Pd13Tl9 (P-3m1), neutral Pd vacancy (site 2 of 4), 44-atom cell, Tl-rich by r2SCAN -> defect formation energy 0.44 eV
RuCu3Al8 (Pm-3m), neutral Al vacancy, 24-atom cell, from the pure elements by r2SCAN -> defect formation energy 2.32 eV